DFT results

r2SCAN run on orthorhombic MoSSe in No. 62 finished: crystallographic density Dx = 6.468 g/cm3, average nearest-neighbor distance = 2.486 Å, unit cell dimension a = 9.224 Å, lattice parameter b = 3.387 Å, unit cell dimension c = 6.804 Å, ⟨dNN⟩ (Mo site, 7-fold coordination) = 2.545 Å
PBEsol run on cubic Rb₂PoCl₆ in No. 225 finished: elastic stiffness constant C44 = 7.46 GPa, Poisson's ratio (Hill) = 0.280, longitudinal sound speed in the polycrystalline material = 2.425 km s⁻¹, transverse elastic wave velocity in the polycrystal = 1.341 km s⁻¹, Debye temperature derived from elastic moduli = 142.5 K
PBEsol run on rhombohedral Sr₂AuP in No. 160 finished: electron effective mass m* = 0.36 m0
r2SCAN+SOC run on tetragonal ordered SnS₀.₂Se₀.₄Te₀.₄ in No. 107 finished: average volume per atom = 29.5 A^3/atom
r2SCAN run on trigonal KMgPCl₆ in No. 149, biaxially strained by +3.6% in the (101̄0) plane, cell otherwise fixed finished: E(ε) − E(0) = 6.901 meV per atom, average in-plane stress (tensile positive) = 0.962 GPa
HSE06 run on CrPtS2 in R-3m (remark: doubtful: it relaxed to a cell whose proportions differ from the given one's by over 8%) finished: density of states within about 0.2 eV of the Fermi energy = 0.222 states/eV per atom, spin polarization P close to the Fermi level = 21.96 %, maximum site-projected spin moment = 2.870 μ_B
HSE06 run on orthorhombic Mo₇Al in No. 65 finished: formation enthalpy = 0.00 eV/atom
HSE06 run on orthorhombic iron(IV) fluoride in No. 65 (remark: not the ground state) finished: calculated energy band gap = 2.68 eV
PBEsol run on Cu2ZnBr4 in I-42m finished: harmonic mean of the directional hole effective masses = 0.850 m0, Hill-averaged shear modulus GH = 11.22 GPa, polycrystalline Young's modulus (Hill) = 29.10 GPa, elastic stiffness constant C11 = 32.05 GPa, elastic stiffness constant C12 = 18.26 GPa
LDA run on MgIr2In in Fm-3m finished: average volume per atom = 15.3 A^3/atom
PBEsol run on Pd3Au in Pmm2 finished: density of states within about 0.2 eV of the Fermi energy = 1.708 states/eV per atom, orientationally averaged unscreened plasma frequency = 4.917 eV, directionally averaged resistivity–mean free path product = 6.568 10⁻¹⁶ Ω m², ΔE relative to Pm3̄m = 47.14 meV per atom
HSE06 run on rhombohedral ordered AlP₀.₁₂₅As₀.₆₂₅Sb₀.₂₅ in No. 160 finished: calculated direct band gap = 1.454 eV, harmonic mean of the directional hole effective masses = 0.293 m0